{"compound": "Ni2MnF6", "space_group": "P-31m", "method": "HSE", "highest Mn on-site moment magnitude within atom-centered spheres [μB]": 4.30, "highest Ni on-site moment magnitude within atom-centered spheres [μB]": 1.75}